Calculated properties

r2SCAN+rVV10 run on α-cristobalite SiO2(101) surface with 4.9 single silanol groups per nm², band of the Hf-O stretch of OH bonded to Hf (mixed with the bend of OH bonded to Hf; the 3rd highest in wavenumber of 3 such; 2 modes per cell) at the reacting site before the step Hf-O-H* + TiCl4 → Hf-O-TiCl3* + HCl (earlier: HfCl4 binds at O-H and loses Cl as HCl, then H2O replaces the grafted group's Cl with OH, releasing HCl (three times)), 1.6 nm² cell finished: bond length averaged over the stretching bonds = 2.016 angstrom, longitudinal interatomic force constant (Cartesian IFC) of the bond = 15.1 eV/Å², weight of the assigned motion in the band = 61 %